Crystal; Space group; System; Theory; Result
Co3Al4; R-3m; (0001) surface; RPBE; "adsorption energy of C by RPBE 2.548 eV; adsorption energy of CH3 by RPBE 0.57 eV; adsorption energy of C less that of CH3 by RPBE 1.97 eV"
InAlP2; P-4m2; interstitial H; the study of a defect (r2SCAN, against HSE06's band edges); defect's formation energy in mid-gap, under the growth that favours it 1.96 eV